BaTi<sub>2</sub>TeO<sub>8</sub> (C2/m, monoclinic)
functional: DFT (r2SCAN)
energy above hull: 115 meV/atom
cohesive energy: 5.59 eV/atom
density: 4.22 g/cm³
formation energy with spin-orbit coupling: -2.550 eV/atom